DFT results

Formula  Symmetry  Method  V/N [A^3/atom]
LiFeN  P63mc  PET-OMat-S (machine-learned potential)  11